First-principles data

UO2 in Fm-3m by vdW-DF-cx -> formation energy -3.4 eV/atom; vs experiment: formation enthalpy -1085 kJ/mol (uraninite, 298.15 K, combustion calorimetry)